DFT results

When Be5SiB2C (I-4m2) is calculated with HSE06 hybrid DFT, the computed energy gap is 0.5 eV.